Computed values

HSE06 (partly with r²SCAN force constants) + T-matrix and Boltzmann transport run on 4H-silicon carbide, Zn_Si, 4H, hexagonal silicon site, -2 charge state, electron-phonon scattering neglected, isotropic average (remark: the same calculation in r2SCAN missed its lab check on dopants that give free carriers; the defect's scattering is probably a little low; from a small supercell, whose images affect the defect strongly) finished: lattice thermal conductivity at 300 K (1e17 defects/cm³) = 469 W/(m K), lattice thermal conductivity at 300 K (1e18 defects/cm³) = 449 W/(m K), lattice thermal conductivity at 300 K (1e19 defects/cm³) = 366 W/(m K), lattice thermal conductivity at 300 K (1e20 defects/cm³) = 213 W/(m K), lattice thermal conductivity at 300 K (1e21 defects/cm³) = 94.8 W/(m K)